Q: What does DFT (PBEsol) give for interstitial Al in ZnInGaO4 [R3m] (ordered model, charge +3) (remark: its small supercell probably lowers the symmetry)?
A: The smallest eigenvalue of the on-site force-constant matrix of Al is 12.2 eV/Å², the intermediate principal on-site spring constant k_mid of aluminum is 18.3 eV/Å² and the Al self-force constant along the stiffest principal axis is 29.4 eV/Å².